Computed values

1. Zr3Pd4Sb4 (Pm): r2SCAN meta-GGA B0 113 GPa
2. PdAg4Zn15 (P4/mmm): r2SCAN meta-GGA Pd 4d PDOS at EF (states/eV/Pd atom) 0.12, Ag 4d PDOS at EF (states/eV/Ag atom) 0.029, Zn 3d PDOS at EF (states/eV/Zn atom) 0.004
3. NiHfSnS3 (Cmcm): r2SCAN+rVV10 V/N 19.4 Å^3/atom
4. TaMoSi (P-62m): r2SCAN meta-GGA unscreened intraband plasma energy 2.38 eV, lowest principal unscreened plasma frequency 1.91 eV, lowest plasmon energy ħω_pl 22.32 eV, solar absorptance αs (opaque) 45 %, visible transmittance T_vis at a film thickness of 10 nm 13 %, width of the hyperbolic frequency range 0.00 eV